According to LC-ωPBE-D3(BJ)/SMD//B3LYP-D4, the aqueous cleavage of the Si-N bond of SiF3-N(SiH3)2 (a cluster model of silicon nitride) by HO2⁻ (keeping its O-O bond) (microsolvated by 3 extra waters, 1 mol/L etchant, associative route) (remark: this method missed its lab check) has a Gibbs energy of the reactant complex relative to the separated reactants (25 °C) of 24.1 kJ/mol, a Gibbs energy of the first intermediate relative to the separated reactants (adduct, 25 °C) of -57.6 kJ/mol, a Gibbs energy of the second transition state relative to the separated reactants (Si-O forms, 25 °C) of -24.6 kJ/mol, a Gibbs energy of the second intermediate relative to the separated reactants (adduct, 25 °C) of -31.8 kJ/mol, a Gibbs energy of the third transition state relative to the separated reactants (4 H transfers, 25 °C) of -0.1 kJ/mol and a Gibbs energy of the third intermediate relative to the separated reactants (adduct, 25 °C) of -50.9 kJ/mol.
At the RPBE + harmonic transition-state theory on rescaled rev-vdW-DF2 geometries and vibrations level, inward diffusion of N at the Al-terminated θ-CuAl2(001) surface (the most weakly bound atom of an adsorbed layer of 5.5 N atoms/nm² (4 per cell), with the others left on the surface, from its most stable site on the surface to that up to 2.15 Å deep) (remark: not checked against measurements; the saddle leads to a state with a displaced host atom) shows a log10 of the rate constant in s⁻¹ (200 °C) of -4.6, a log10 of the rate constant in s⁻¹ (300 °C) of -1.5 and a log10 of the rate constant in s⁻¹ (400 °C) of 0.6.
According to r2SCAN+rVV10, the reaction Hf* + 4 F* + HI(g) → HfF3I(g) + HF(g) at the added Hf atom (originally bonded to 6 F) on HfF₄(100) + 1 HfF₄ unit (A = 1.52 nm² per surface cell) (remark: this method missed its lab check on which materials etch) has an overall reaction energy per atom removed of 2.43 eV.
At the rev-vdW-DF2 level, OC(O)CHC(O)O adsorbed on Pt(111) shows a shortest bond from adsorbate O to surface Pt of 2.03 Å, a shortest bond from adsorbate C to surface Pt of 2.12 Å, a longest O-C bond length within the adsorbate of 1.32 Å, a longest C-C bond length within the adsorbate of 1.52 Å and a C-H bond length within the adsorbate of 1.10 Å.
According to r2SCAN+rVV10, tetragonal (P42/nmc) HfO₂ co-doped with La on 12.5% and Ti on 6.25% of the cation sites, with compensating vacancies on 3.12% of the O sites (zero external stress, random alloy modelled by one Hf₂₆La₄Ti₂O₆₂ SQS) (remark: the tetragonal cell is distorted, and is tetragonal only on average) has a mean Bader charge of La of 2.15 e, a mean Bader charge of Hf of 2.72 e, a mean Bader charge of Ti of 2.32 e and a mean Bader charge of O of -1.36 e.
According to HSE, oxygen vacancy (V_O) close to the interface between amorphous Al₂O₃ and amorphous InGaZn₄O₇ (3.7 Å deep in the a-InGaZn₄O₇ layer measured from interface 1, bonded to 1 In and 3 Zn) (remark: one site in one model; the glass itself may hold the carrier; not converged with the cell's size; a lower structure may be missing; this method missed its lab check) has a transition level above valence band of amorphous InGaZn4O7 (+2/0) of 2.04 eV, a transition level below conduction band of amorphous InGaZn4O7 (+2/0) of 0.43 eV, a transition level above valence band of amorphous Al2O3 (+2/0) of 1.79 eV and a transition level below conduction band of amorphous Al2O3 (+2/0) of 3.65 eV.
At the unimolecular rate theory on r2SCAN-D4//PBE0-D3(BJ) level, gaseous MoOI2 (10 Pa mixed with 100 Pa of N₂) (remark: the same calculation in ωB97M-V missed its lab check on main-group rates) shows a log10 of an upper bound on the total one-step unimolecular decomposition rate in s⁻¹ (100 °C) of -28.8, a log10 of an upper bound on the total one-step unimolecular decomposition rate in s⁻¹ (200 °C) of -20.2, a log10 of an upper bound on the total one-step unimolecular decomposition rate in s⁻¹ (300 °C) of -14.6 and a log10 of an upper bound on the total one-step unimolecular decomposition rate in s⁻¹ (400 °C) of -10.8.
According to scalar-relativistic PBE0, the hydrogen–cadmium neutral-atom pair in isolation (lowest potential curve found, separated-atom asymptote set to zero) (remark: not checked against measurements) has an interaction energy (0.25 Å apart) of 633.2 eV, an interaction energy (0.3 Å apart) of 431.7 eV, an interaction energy (0.35 Å apart) of 300.5 eV, an interaction energy (0.4 Å apart) of 212.2 eV, an interaction energy (0.45 Å apart) of 152.1 eV and an interaction energy (0.5 Å apart) of 110.9 eV.
At the LDA level, lithium- and silicon-codoped wurtzite GaN, with 8.33% and 16.7% of cation sites occupied, respectively (zero external stress, random alloy modelled by one Ga₃₆Si₈Li₄N₄₈ SQS) (remark: not checked against measurements) shows a static permittivity perpendicular to c (at fixed strain) of 9.87 and a static permittivity along c (at fixed strain) of 10.54.
At the CCSD(T)//ωB97X-D3(BJ) level, the gas-phase dissociative ionization e⁻ + As(tBu)Cl2 → As(tBu)Cl⁺ + Cl + 2 e⁻ (remark: not checked against measurements) shows a thermochemical threshold energy at 0 K of 11.22 eV.
At the DD-RSH-CAM level, Cr on Si's site in Si2ON2 (Cmc21) (remark: less sure for a partly filled d or f shell; the carriers may be the host's own; a charge may not be stable; the host's gap may be too wide; this method missed its lab check) shows a transition level above valence band (-2/-4) of 7.67 eV and a transition level below conduction band (-2/-4) of 0.44 eV.
At the transition-state theory on HSE06-D3(BJ)//r2SCAN+rVV10 level, the reaction H* + H* → H2(g) (recombinative desorption) at the two atoms of one dimer (Si-H and Si-H) on otherwise clean 2×1-reconstructed Si(001) with one P atom at the closest like top site that shares no bond with the site (lateral cell area of 2.36 nm²) (remark: r2SCAN+rVV10 missed its lab check on barriers) shows a log10 of the rate constant of crossing the barrier in s⁻¹ (400 °C) of -5.0, a log10 of the rate constant of crossing the barrier in s⁻¹ (600 °C) of -0.8, a log10 of the rate constant of crossing the barrier in s⁻¹ (800 °C) of 1.9 and a log10 of the rate constant of crossing the barrier in s⁻¹ (1000 °C) of 3.7.